[optB88-vdW] Pb3SnS4 in P4/mmm, No. 123, +0.8% biaxial strain in the (110) plane: volume = 26.9 Å³/atom
[PET-OMAD-S (machine-learned potential)] ordered Ge0.5Si2.5N4 in Pm, No. 6: volume = 10.8 Å³/atom